Simulation summary

Crystal; Symmetry; Case; Theory; Remark; Result
HfN2OTi; I4mm; -; DFT (LDA); -; V/N 15 Å^3/atom
LuIn2AuO6; P-1; -; optB88-vdW; -; V/N 13 Å^3/atom
CdCsNaTe2; I-4m2; -; BLYP; -; electron effective mass m* 0.17 m0
VInAsF6; P3; -; hybrid DFT (HSE06); without LO-TO splitting; highest Γ-point phonon frequency 590 1/cm
Ge3PbSi; Imm2; lattice fixed to that of SnGe3Si; DFT (LDA); -; theoretical band-gap energy 0.0 eV
hexagonal CoNiP; P-62m; -; LDA+SOC; -; DOS within ~0.2 eV of EF 0.675 states/eV per atom
STi2; P63/mmc; lattice fixed to that of Hf2S; DFT (LDA); -; DOS within ~0.2 eV of EF 0.948 states/eV per atom
MnV2; I4/mmm; -; PBEsol+DMFT; -; "largest persistent d-electron local moment in the paramagnet 0.059 μB; largest equal-time local magnetic moment of any d shell 1.875 μB; quasiparticle mass enhancement factor m*/mb 1.232"
MoGeSi; I4mm; -; hybrid DFT (HSE06); without LO-TO splitting; highest Γ-point phonon frequency 376 1/cm
ordered In0.25Ga0.5Al0.25P; R3m; -; DFT (r2SCAN); -; "a 3.935 Å; c-axis lattice parameter 38.74 Å; calculated density 3.884 g cm⁻³; average nearest-neighbour interatomic distance 2.381 Å"
IrRh3; Pm-3m; -; DFT (r2SCAN); -; electrical resistivity at 300 K 6 μΩ·cm
MgInGa4S8; F-43m; -3% uniaxial strain along [111]; PBEsol+D3(BJ); -; DOS within ~0.4 eV of EF 0.179 states/eV per atom
CaFe2O3; Immm; -; PBEsol+SOC; -; net magnetic moment μ 1.3 μ_B/atom
AgCaSr2; P4mm; -; SevenNet-0 (machine-learned potential); without LO-TO splitting; highest Γ-point phonon frequency 142 1/cm
Ni5Pt; P-6m2; +0.75% biaxial strain parallel to (0001); hybrid DFT (HSE06); doubtful; lowest optical-branch frequency at the BZ center (negative for an imaginary mode) 64.89 1/cm
As4BeHgSn2; I-42m; -; rSCAN; doubtful: it includes the strain energy of another functional's geometry; E_form -0.1 eV per atom